Computed values

LiGeBiSe3 [P3m1], ordered, space group P3m1, 50% unlike pairs by r²SCANh (remark: doubtful: it includes the strain energy of another functional's geometry) -> energy relative to the P3m1 order with 33% unlike pairs -2.658 meV/atom
AlInBAs3 [Pm], ordered, space group Pm, 67% unlike pairs by PET-MAD-S 1.6 (machine-learned potential) -> energy relative to the P3m1 order with 33% unlike pairs -21.27 meV/atom